DFT results

Crystal & Space group & Case & Method & Sn Mössbauer shift δ (w.r.t. CaSnO3 or SnO2) [mm/s] & ΔEQ(Sn) [mm/s] & Electric field gradient Vzz at Sn [×10²¹ V/m²] & Asymmetry parameter η of the Sn EFG tensor \\
\hline
V12Ga3Sn & Pmmm & 119Sn Mössbauer spectrum & r2SCAN & 1.47 & -0.17 & 1.93 & 0.73 \\
Sc2MgSn2 & P4/mbm & 119Sn Mössbauer spectrum & r2SCAN & 1.83 & -1.29 & 14.1 & 0.78 \\